Task: estimate the CCSD(T)//ωB97X-D3(BJ) result for the dissociation of FeOCl into FeO and Cl in the gas phase (remark: not checked against measurements; some of this molecule's thresholds have a large triples correction; a ground state's spin is unsure).
Answer: energy required to break the bond at T = 0 K 4.19 eV

Q: What does DD-RSH-CAM give for the Ni_{i} defect in lead zirconate titanate 50/50 (R3m) (remark: a lower state may be missing; a further charge may be stable; this method missed its lab check)?
A: The q_max (stable charge states) is 4 e and the minimum stable charge q_min is 0.00 e.